When TaVMo<sub>14</sub> (Cmmm) is calculated with r2SCAN meta-GGA, the L* (CIELAB colour) is 81, the a* value is 0.00, the b* coordinate in CIELAB colour space is 0.00 and the chroma C* is 0.00. When YPtCuSn2 (I-4m2) is calculated with r2SCAN meta-GGA, the electric field gradient V<sub>zz</sub> at Y is 0.42 ×10²¹ V/m², the η of the EFG at Y is 0.00, the electric field gradient V<sub>zz</sub> at Cu is 0.27 ×10²¹ V/m², the η of the EFG at Cu is 0.00, the absolute value of eQV_zz/h at the copper nucleus is 1.43 MHz and the maximum copper nuclear quadrupole resonance (NQR) frequency is 0.717 MHz. We ran r2SCAN meta-GGA on SrRhPd2Ga4 (R-3m) and found that its unscreened Drude plasma frequency ħω_p is 4.74 eV, its smallest eigenvalue of the unscreened plasma frequency tensor is 2.57 eV, its ħω of the lowest plasmon is 13.34 eV, its −ε<sub>1</sub>/ε<sub>2</sub> at 633 nm is 0.11, its percentage of solar radiation absorbed by an opaque slab is 43 % and its T<sub>lum</sub> (film thickness 10 nm) is 36 %. We ran r2SCAN meta-GGA on CaAg<sub>2</sub>SnF<sub>8</sub> (P2/m) and found that its energy offset between the first and second valence bands is 0.01 eV. When C<sub>13</sub>H<sub>20</sub>N<sub>2</sub>O<sub>5</sub> (C2/c) is calculated with r2SCAN meta-GGA, the bandgap (r2SCAN, SOC not included) is 3.31 eV. We ran r2SCAN meta-GGA on La2IrGa2 (C2/m) and found that its Fermi-level DOS including spin-orbit effects is 0.79 per eV per atom. When Sr<sub>2</sub>In<sub>12</sub>Ga (P4/nbm) is calculated with r2SCAN meta-GGA, the electric field gradient V<sub>zz</sub> at Sr is 0.81 ×10²¹ V/m², the η of the EFG at Sr is 0.01, the absolute value of eQV_zz/h at the strontium nucleus is 5.97 MHz, the maximum strontium nuclear quadrupole resonance (NQR) frequency is 0.996 MHz, the electric field gradient V<sub>zz</sub> at Ga is -1.26 ×10²¹ V/m² and the η of the EFG at Ga is 0.00. We ran r2SCAN meta-GGA on MgPo(BO<sub>3</sub>)<sub>2</sub> (R-3) and found that its electric field gradient V<sub>zz</sub> at Mg is -0.41 ×10²¹ V/m², its η of the EFG at Mg is 0.00, its absolute value of eQV_zz/h at the magnesium nucleus is 1.96 MHz, its maximum magnesium nuclear quadrupole resonance (NQR) frequency is 0.587 MHz, its electric field gradient V<sub>zz</sub> at B is 2.72 ×10²¹ V/m² and its η of the EFG at B is 0.00. When SrIr<sub>3</sub>Zn<sub>2</sub> (P6/mmm) is calculated with r2SCAN meta-GGA, the bulk modulus B<sub>0</sub> is 160 GPa. We ran r2SCAN meta-GGA on K<sub>2</sub>NpHfO<sub>6</sub> (Fm-3m) and found that its Np–O nearest-neighbor distance is 2.07 Å, its Hf–O nearest-neighbor distance is 2.08 Å and its K–O nearest-neighbor distance is 2.94 Å. We ran r2SCAN meta-GGA on ordered Hf<sub>0.5</sub>Zr<sub>0.25</sub>Ti<sub>0.25</sub>N (P2/m) and found that its Fermi-level DOS including spin-orbit effects is 0.35 per eV per atom and its atomisation energy per atom including spin-orbit effects is 7.06 eV/atom. We ran r2SCAN+U on AgCuF<sub>3</sub> (P4/mmm) and found that its maximum local spin magnetic moment μ<sub>spin</sub> within a sphere is 0.80 μB. We ran r2SCAN meta-GGA on Pd<sub>5</sub>Sb (C2/m) and found that its shear modulus is 41.8 GPa, its E is 116 GPa, its Poisson ratio (ν) is 0.39, its crystal density is 11.5 g/cm^3, its bulk modulus is 172 GPa and its elastic anisotropy index Aᵁ is 1.7. We ran r2SCAN+rVV10 on Bi<sub>3</sub>AsSe<sub>3</sub> (P2<sub>1</sub>/m) and found that its effective hole mass parallel to b is 0.079 m0, its hole eff. mass (5° from bc-plane normal) is 0.34 m0 and its effective hole mass along a direction tilted 5° from the c axis is 0.65 m0. We ran r2SCAN meta-GGA on Cs<sub>2</sub>PdCl<sub>2</sub>F<sub>4</sub> (I4/mmm) and found that its energy offset between the first and second valence bands is 0.00 eV. We ran r2SCAN+rVV10 on Ba<sub>2</sub>LaGeS<sub>5</sub> (Cmc2<sub>1</sub>) and found that its Ba 5d projected DOS at the Fermi level (states/eV per Ba atom) is 0.006, its La 5d projected DOS at the Fermi level (states/eV per La atom) is 0.009, its La 4f projected DOS at the Fermi level (states/eV per La atom) is 0.002, its Ge 4s projected DOS at the Fermi level (states/eV per Ge atom) is 0.096, its Ge 4p projected DOS at the Fermi level (states/eV per Ge atom) is 0.067 and its S 3p projected DOS at the Fermi level (states/eV per S atom) is 0.027. When Tl<sub>2</sub>Ba<sub>2</sub>O<sub>5</sub> (Pnma) is calculated with r2SCAN meta-GGA, the 6s-projected electron count per Tl site in the occupied bands is 0.9, the thallium 6s band centre (filled states only, valence band top at zero) is -5.66 eV, the 6p-projected electron count per Tl site in the occupied bands is 0.8, the thallium 6p band centre (filled states only, valence band top at zero) is -3.12 eV, the 5p-projected electron count per Ba site in the occupied bands is 5.9 and the barium 5p band centre (filled states only, valence band top at zero) is -11.34 eV. When the 99Ru Mössbauer spectrum of Sc3Ru2Rh (P4/mmm) is calculated with r2SCAN meta-GGA, the Ru Mössbauer isomer shift with respect to ruthenium metal is -0.11 mm/s, the Ru Mössbauer quadrupole coupling constant e²qQ is 0.09 mm/s, the electric field gradient V<sub>zz</sub> at Ru is 1.16 ×10²¹ V/m² and the η of the EFG at Ru is 0.00. When YScRuIn (P4mm) is calculated with r2SCAN meta-GGA, the real part of the dielectric constant at a wavelength of 633 nm is -0.49 and the imaginary part of the dielectric constant at a wavelength of 633 nm is 20. When scottyite (BaCu<sub>2</sub>Si<sub>2</sub>O<sub>7</sub>) is calculated with r2SCAN meta-GGA, the band-gap shift per unit pressure is 5.5 meV/GPa, the theoretical dE_g/d ln V is -0.50 eV, the theoretical dE_g^dir/d ln V is -0.39 eV, the logarithmic volume derivative of the magnetic moment is 0.09 and the bulk modulus is 90.0 GPa. We ran r2SCAN+rVV10 on SrCa<sub>2</sub>ScSe<sub>4</sub> (P2/m) and found that its product of resistivity and electron mean free path along the least favourable axis is 34.6 ×10⁻¹⁶ Ω m². When Ni<sub>8</sub>ZnSn<sub>2</sub> (Immm) is calculated with r2SCAN meta-GGA, the ⟨q<sub>Bader</sub>⟩(Ni) is -0.16 e, the ⟨q<sub>Bader</sub>⟩(Zn) is 0.27 e and the ⟨q<sub>Bader</sub>⟩(Sn) is 0.51 e. When CoZnSn (P2<sub>1</sub>/m) is calculated with r2SCAN meta-GGA, the Fermi-level DOS including spin-orbit effects is 0.40 per eV per atom. We ran r2SCAN+rVV10 shifted to the HSE06 gap on ordered ZnI<sub>0.5</sub>Cl<sub>1.5</sub> (Pmm2) and found that its energy at which direct absorption first reaches 1 per micrometre is 4.10 eV, its theoretical absorption onset energy minus bandgap is 1.28 eV, its energy at which direct absorption first reaches 10 per micrometre is 5.51 eV, its coefficient of direct absorption for 589 nm light is 0.00 per μm and its ideal PCE at 0.5 μm absorber thickness (direct transitions only) is 0.6 %.